PET-OMat-S (machine-learned potential) gives monoclinic TaV3CrRh in #6 a ΔE_mix vs. Cmmm V4CrRh and Cmmm Ta4CrRh of 26.43 meV atom⁻¹.